Calculated properties

[DFT-PBEsol] orthorhombic FePt3B2 in Fmm2, on the lattice of FeNi3B2 (remark: without LO-TO splitting): highest Γ-point phonon frequency = 737 cm⁻¹